At the MACE-MPA-0 (machine-learned potential) level, intermetallic BaAu2GaAl in P4/nmm, tetragonal shows a second-order elastic constant C44 of 16.10 GPa, a ν_VRH of 0.349, a polycrystalline longitudinal sound velocity of 3.072 km/s, a transverse acoustic velocity v_T in polycrystalline form of 1.478 km/s and a θ_D from the mean sound velocity of 172.6 K.
According to HSEsol, intermetallic CuSn4 (101) in P4/nbm, tetragonal (8.6-Å-thick slab) has a computed band-gap energy of 0.00 eV.
At the r²SCAN level, a neutral Ba vacancy (12-fold site) in Ba3Ru2O7 in I4/mmm (24-atom cell) shows a near-Fermi-level density of states (DOS, window half-width ≈ 0.4 eV) of 0.270 states/eV per atom, a spin polarisation of the electronic states near the Fermi level of -8.47 % and a maximum local spin moment of 1.444 Bohr magnetons.
According to HSE, a vanadium-for-Ti substitution in intermetallic Ti2Ru in I4/mmm, tetragonal (1-in-18 replacement) has a substitutional energy of 0.16 eV.
At the r²SCAN level, Mg2Cd2S3Se in Pmmm, orthorhombic shows a theoretical density of 4.687 g/cc, a mean nearest-neighbour (NN) spacing of 2.684 Å, a unit-cell parameter a of 3.829 Å, a cell length b of 5.416 Å, a lattice constant c of 7.663 Å and a mean separation ⟨d⟩ between cadmium and its 6 closest neighbors of 2.709 Å.
According to GGA-PBEsol, the neutral Ga vacancy (V_Ga) in gallium aluminum nitride Ga2Al3N5 in I-4m2, tetragonal (cell size N_atoms = 50) has a total spin moment m_s of the cell of 3 Bohr magnetons and a maximum local spin moment of 0.502 Bohr magnetons.
At the PET-MAD-S 1.6 (machine-learned potential) level, W2V2S2Te5Se in Cm (remark: doubtful: it includes the strain energy of another functional's geometry) shows a ΔE_f of -0.48 eV per atom.
At the GGA-PBEsol level, a (110)-oriented surface of cesium sodium scandium hydride Cs2NaScH6 in Fm-3m, cubic (6.3-Å-thick slab) shows a surface formation energy of 0.31 J m⁻².
At the HSE level, neutral He at an interstitial site (He_i) in intermetallic Ta4NbMo3 in Pmmm, orthorhombic (cell size N_atoms = 32) shows a near-Fermi-level density of states (DOS, window half-width ≈ 0.4 eV) of 0.722 states/eV per atom.
According to GGA-PBEsol, Cs2I3BrF2 in I4mm has a cell volume per atom of 36.5 Å³ per atom.
According to r2SCAN+SOC, Co3PtAl4 in Im-3m has a net magnetic moment μ of 0.24 Bohr magnetons per atom.
According to vdW-DF3-opt2, Hg substituting for Zn in Mg5ZnO6 in P-3m1 (1 in 4) (remark: doubtful: it includes the strain energy of another functional's geometry) has a substitutional energy of 3.66 eV.
According to PET-OMat-S (machine-learned potential), the scandium indium tungsten oxide ScInW2O8 in P-3m1, trigonal has a G_H of 16.13 GPa, an aggregate Young's modulus Y (VRH) of 41.41 GPa, a second-order elastic constant C11 of 85.15 GPa, a second-order elastic constant C12 of 39.92 GPa, a second-order elastic constant C13 of 15.04 GPa and a second-order elastic constant C33 of 29.35 GPa.
At the HSEsol level, intermetallic SrLaIr2Ga2 (11-20) in P-3m1, trigonal (6.4-Å-thick slab) shows a computed band-gap energy of 0.00 eV.
According to HSE, AgBSe2 (110) in I-42d, tetragonal (8.0-Å-thick slab) has an electron affinity χ of 3.35 eV.
At the Buckingham (force field) level, anatase titania (110) (6.7-Å-thick slab) shows a surface formation energy of 2.22 J m⁻². In the lab, TiO2 (anatase, I41/amd) shows a mean surface energy of 0.7 J/m².
At the PET-OMAD-S (machine-learned potential) level, a neutral Mg-on-Y antisite (Mg_Y) in intermetallic SrMg9Y2 in R-3m, rhombohedral (48-atom cell, chemical potentials of the pure elements) shows an energy of formation of 0.36 eV.
At the GGA-PBEsol level, the neutral Si vacancy (V_Si) (site 2 of 13) in Ge2Si13C in Cm, monoclinic (cell size N_atoms = 32) shows a mean outward relaxation of the nearest neighbours around the defect of 0.083 Å and a largest displacement of a host atom of 0.477 Å.
According to r²SCAN, the neutral Si vacancy (V_Si) in palladium silicide (Pd2Si) in P4/nmm, tetragonal (24-atom supercell, Si-rich conditions) has an energy of formation of 2.34 eV.
At the GGA-PBEsol level, the cobalt palladium boride CoPdB2 in P21/c, monoclinic shows a unit-cell parameter a of 6.176 Å, a cell length b of 4.045 Å, a lattice constant c of 5.691 Å, a theoretical density of 8.734 g/cc, a mean nearest-neighbour (NN) spacing of 1.967 Å and a conventional unit-cell parameter β of 90.24 deg.
At the PET-MAD-S 1.6 (machine-learned potential) level, a Hg-for-Zn substitution (Hg_Zn) in intermetallic Au7Zn in Fm-3m, cubic (1-in-4 replacement) shows a substitutional energy of 0.45 eV.
At the GGA-PBEsol level, intermetallic CrCo5 (010) in Amm2, orthorhombic (6.1-Å-thick slab) (remark: doubtful) shows a mean nearest-neighbour (NN) spacing of 2.366 Å, a distance between the top and bottom atomic planes of the slab of 4.845 Å and a minimum interatomic distance of 2.294 Å.
At the GGA-PBEsol level, a Mn-for-vanadium substitution (Mn_V) in vanadyl difluoride (VOF2) in Pnn2, orthorhombic (1-in-8 replacement) shows a substitutional energy of 2.45 eV.
At the DFT-LDA level, a (010)-oriented surface of rubidium potassium carbide RbKC2 in Pnma, orthorhombic (8.6-Å-thick slab) shows an electron affinity χ of 1.11 eV.
According to HSE, neutral H at an interstitial site (H_i) in Al5P2Sb3 in Imm2, orthorhombic (cell size N_atoms = 30) has a computed largest eigenvalue gap in the neighborhood of the Fermi level of 0.703 eV and a computed energy gap between occupied and unoccupied states of 0.000 eV.
At the r²SCAN level, intermetallic MgLaCu in P-62m, hexagonal shows a cell volume per atom of 23.9 Å³ per atom.
At the r2SCAN+rVV10 level, a neutral N-on-C antisite (N_C) in Cs2FeNiC6N6 in Fm-3m, cubic (32-atom cell, chemical potentials of the pure elements) shows an energy of formation of 1.43 eV.
According to r²SCAN, a (110)-oriented surface of nickel indium antimonide Ni4InSb in Cmcm, orthorhombic (10.9-Å-thick slab) has a near-Fermi-level density of states (DOS, window half-width ≈ 0.2 eV) of 0.670 states/eV per atom.
According to r²SCAN, Li2BaSiSTe3 in Cm, monoclinic has a cell volume per atom of 29.6 Å³ per atom.
According to r²SCAN, intermetallic PtNi5 (10-10) in P-3m1, trigonal (8.9-Å-thick slab) has a mean nearest-neighbour (NN) spacing of 2.426 Å, a distance between the top and bottom atomic planes of the slab of 7.686 Å and a minimum interatomic distance of 2.390 Å.
At the GGA-PBEsol level, intermetallic CoPtCu (100) in I4mm, tetragonal (10.6-Å-thick slab) shows a surface formation energy of 2.32 J m⁻².
At the r²SCAN level, intermetallic RuCoNi (110) in I4mm, tetragonal (10.8-Å-thick slab) shows a work function φ of 4.62 eV.